Calculated properties

compound & space group & case & functional & remark & substitution energy [eV] \\
\hline
PuRh2 & Fd-3m & Ni substituting for Rh, 1 in 16 & PET-OMat-S (machine-learned potential) & - & 0.02 \\
Sr$_4$GaBi & C2/c, monoclinic & Ge$_{\mathrm{Bi}}$, 1 in 4 & r2SCAN & - & 1.08 \\
Pt$_3$Bi$_2$Se$_2$ & I2$_1$3, cubic & Br$_{\mathrm{Se}}$, 1 in 8 & r2SCAN & - & 0.68 \\
Sc$_3$ZrCo$_8$ & R3m, rhombohedral & Cd$_{\mathrm{Sc}}$ (next to 12 Co, 1 Sc and 3 Zr), 1 in 9 & r2SCAN & - & -3.80 \\
W$_2$TiMoS$_8$ & Pmm2, orthorhombic & As$_{\mathrm{S}}$ (next to 2 Mo and 1 W), 1 in 32 & GAM & doubtful: it includes the strain energy of another functional's geometry & 1.68 \\
IrN$_2$ & P2$_1$/c, monoclinic & Ag$_{\mathrm{Ir}}$, 1 in 16 & mBEEF & doubtful: it includes the strain energy of another functional's geometry & 3.01 \\
Sr$_2$Ag$_4$GaSn$_3$ & C222, orthorhombic & La$_{\mathrm{Sr}}$, 1 in 6 & BEEF-vdW & - & -0.37 \\
Sr$_4$OCl$_6$ & P6$_3$mc, hexagonal & Ba$_{\mathrm{Sr}}$ (10-fold site), 1 in 16 & LDA & doubtful: it includes the strain energy of another functional's geometry & 0.04 \\